{"formula": "monoclinic hafnium oxide", "sg": "P2_1/c", "case": "N_i defect, net magnetization 1 μB (q = -2), 0 μB (q = -3)", "xc": "DFT-HSE06", "remark": "one charge is never the lowest (negative U); the same atoms are lower as another defect", "(-2/-3) level relative to the valence band maximum [eV]": 3.06, "(-2/-3) level's depth below the conduction band minimum [eV]": 2.66}
{"formula": "a-SiO2 (low density) containing one interstitial Mg atom", "case": "energetically preferred site of each cell, arithmetic mean over cells", "xc": "PBEsol on r2SCAN geometries", "remark": "not checked against measurements; the glass is a bond-switching model", "(+2/0) level relative to the valence band maximum [eV]": 2.91}
{"formula": "cubic yttrium oxide", "case": "Al_Y defect, most stable configuration of each charge state", "xc": "DD-r2SCAN", "remark": "not checked against measurements", "(0/-1) level relative to the valence band maximum [eV]": 6.08, "d(E_T − E_V)/dp, 0/-1 level [meV/GPa]": 21, "pressure coefficient of E_C − ε(0/-1) [meV/GPa]": 8}
{"formula": "3C-silicon carbide", "sg": "F-43m", "case": "Fe_Si defect", "xc": "DFT-HSE06", "remark": "less sure for a partly filled d or f shell; this method missed its lab check", "(+1/0) level relative to the valence band maximum [eV]": 0.58, "(+1/0) level's depth below the conduction band minimum [eV]": 1.65, "(0/-1) level relative to the valence band maximum [eV]": 1.01, "(0/-1) level's depth below the conduction band minimum [eV]": 1.22}
{"formula": "ZnSe (zinc selenide)", "case": "Si_i defect", "xc": "DD-RSH-CAM", "remark": "a lower state may be missing; a charge may not be stable; this method missed its lab check", "(-1/-2) level relative to the valence band maximum [eV]": 2.93, "(-1/-2) level's depth below the conduction band minimum [eV]": 0.15}
{"formula": "c-boron nitride", "case": "Ta_i defect", "xc": "DD-RSH-CAM", "remark": "a lower state may be missing; spin-orbit coupling matters here, and is left out; less sure for a partly filled d or f shell; an unsure finite-size correction; the guest may have taken a host atom's site; this method missed its lab check", "(+5/+4) level relative to the valence band maximum [eV]": 0.99, "(+5/+4) level's depth below the conduction band minimum [eV]": 5.56}
{"formula": "rhombohedral germanium telluride", "case": "Au_Ge defect", "xc": "r2SCAN+rVV10 with HSE06 band edges + a hydrogenic model with r2SCAN's band mass", "remark": "spin-orbit coupling matters here, and is left out; less sure for a partly filled d or f shell; this method missed its lab check", "(0/-1) level relative to the valence band maximum [eV]": 0.00, "(0/-1) level's depth below the conduction band minimum [eV]": 0.72}
{"formula": "GaAs (gallium arsenide)", "case": "Ni_Ga defect", "experiment": "GaAs (F-43m): defect level above the valence band 0.2 eV (for Ni, acceptor, Ga site, Hall effect and optical), defect level above the valence band 0.2 eV (for Ni, acceptor)", "xc": "DFT-HSE06", "remark": "spin-orbit coupling matters here, and is left out; may be too deep; less sure for a partly filled d or f shell; this method missed its lab check", "(0/-1) level relative to the valence band maximum [eV]": 0.36, "(0/-1) level's depth below the conduction band minimum [eV]": 1.00}